Calculated properties

[r2SCAN+rVV10] monoclinic HfZrO4(001) deposited on cubic TaN(100) (remark: carriers leaked into the film; this method missed its lab check): normal component of the film's electronic dielectric tensor = 4.79